crystal, symmetry, case, method, remark, result, expt.
Zr2TaSe6 (zirconium tantalum selenide), "R-3, #148", -, HSE06+D3(BJ), "doubtful: the average over energy may be far from the value at the Fermi level itself, and can even change the other way", DOS within ~0.2 eV of EF 0.344 states/eV per atom, -
Ag2Cu7Al3 intermetallic, "Imm2, #44", -, EAM (force field), -, compression modulus 107 GPa, -
HfSn4SSe9, "Cm, #8", "2D sheet, 1 layer", rVV10, -, calculated Eg^dir 0.530 eV, -
WSnS3Se, Imm2, -, r2SCAN+SOC, -, formation energy from the elements -0.50 eV/atom, -
Co3Pd intermetallic, "I4/mmm, #139", -, MACE-MPA-0 (machine-learned potential), -, average volume per atom 12.2 Å3/atom, -
delafossite AgInO2, R-3m, "Te substituting for Ag, 25% Te", rev-vdW-DF2, "doubtful: the cells may be in different spin or electronic states, so their differences needn't come from the stated change", calculated HOMO-LUMO gap 0.000 eV, -
Pt2Ag3 intermetallic, "P4_2/m, #84", -, SevenNet-0 (machine-learned potential), -, lowest zone-center optical phonon frequency (negative if imaginary) 59.39 1/cm, -
wurtzstannite Cu2HgGeS4, -, "Te-for-S substitution (Te_S) (site 2 of 3), 1 in 16", HSE06, -, calculated largest energy gap near the Fermi level 1.050 eV; calculated HOMO-LUMO gap 1.050 eV, "undoped Cu2HgGeS4 (high-temperature orthorhombic, Pmn21): band gap 1.6 eV"